Calculated properties

[PBEsol] monoclinic In2Al5Ga3N10 [Pm, #6] (remark: doubtful): hole conductivity effective mass (directional harmonic mean) = 0.664 m₀
[r²SCAN+D3(BJ)] rhombohedral In3Ga2P3As2 [R3m, #160]: hole conductivity effective mass (directional harmonic mean) = 0.161 m₀
[PBE] orthorhombic Pb5S4Se [Immm, #71] (remark: doubtful): hole conductivity effective mass (directional harmonic mean) = 0.144 m₀
[r²SCAN+D3(BJ)] rhombohedral In2TeSe [R3m, #160]: hole conductivity effective mass (directional harmonic mean) = 0.200 m₀
[LDA+U] monoclinic Sc2InCu3O6 [C2/m, #12] (remark: doubtful): hole conductivity effective mass (directional harmonic mean) = 1.753 m₀
[PBEsol] tetragonal CuMgZnGaS4 [I-4, #82]: hole conductivity effective mass (directional harmonic mean) = 0.551 m₀, frequency of the highest optical mode at Γ in the computed cell = 371.6 cm^-1, ΔE_mix vs. I-42m CuZn2GaS4 and I-42m CuMg2GaS4 = 1.012 meV atom⁻¹
[LDA] Ge5STe4 [Cm]: hole conductivity effective mass (directional harmonic mean) = 0.253 m₀
[PBE] orthorhombic La2YNbO7 [Ama2, #40]: hole conductivity effective mass (directional harmonic mean) = 1.764 m₀
[MS2] rhombohedral GeBi2Te4 [R3m, #160]: hole conductivity effective mass (directional harmonic mean) = 0.182 m₀
[revPBE] HfZr3O8 [P1] (remark: doubtful): hole conductivity effective mass (directional harmonic mean) = 2.362 m₀
[PBEsol] tetragonal InGa2Al2As5 [I-4m2, #119]: hole conductivity effective mass (directional harmonic mean) = 0.117 m₀, G_VRH = 37.38 GPa, E_Hill = 94.66 GPa, C11 = 124.8 GPa, C12 = 26.96 GPa
[PBE] monoclinic Ag4AlIn3Te8 [C2, #5] (remark: doubtful: the gap is so narrow that the bands may be inverted): hole conductivity effective mass (directional harmonic mean) = 0.091 m₀
[PBEsol] Zn6TeS2Se3 [C2]: hole conductivity effective mass (directional harmonic mean) = 0.258 m₀, ΔE_mix vs. P-4m2 Zn2SSe and P-4m2 Zn2TeSe = 4.739 meV atom⁻¹
[r²SCAN] cubic Cd2H3F [Pn-3m, #224]: hole conductivity effective mass (directional harmonic mean) = 0.378 m₀, frequency of the highest optical mode at Γ in the computed cell = 1006 cm^-1
[PBE+D3(BJ)] monoclinic BiSbS3 [C2/m, #12], 2D sheet, 2-layer slab: hole conductivity effective mass (directional harmonic mean) = 0.798 m₀
[rev-vdW-DF2] monoclinic InGa3Te2SeS [Cm, #8] (remark: doubtful: the gap is so narrow that the bands may be inverted): hole conductivity effective mass (directional harmonic mean) = 0.262 m₀
[PBE] monoclinic In3AlO6 [Cm, #8]: hole conductivity effective mass (directional harmonic mean) = 1.506 m₀
[LDA (VWN)] rhombohedral PI3 [R-3, #148]: hole conductivity effective mass (directional harmonic mean) = 1.378 m₀
[PBE] monoclinic BiSb3S2Te4 [Cm, #8]: hole conductivity effective mass (directional harmonic mean) = 0.293 m₀
[LDA] GaTeCl [Pnnm]: hole conductivity effective mass (directional harmonic mean) = 0.357 m₀
[AM05] monoclinic Mg3Cd2ZnO6 [C2/m, #12]: hole conductivity effective mass (directional harmonic mean) = 1.473 m₀
[LDA] orthorhombic Mg3NP [Pnma, #62]: hole conductivity effective mass (directional harmonic mean) = 0.279 m₀
[PBE+D3(BJ)] trigonal SnSSe [P3m1, #156]: hole conductivity effective mass (directional harmonic mean) = 0.742 m₀
[PBE] triclinic Sc2AlIn3N6 [P1, #1] (remark: doubtful): hole conductivity effective mass (directional harmonic mean) = 1.870 m₀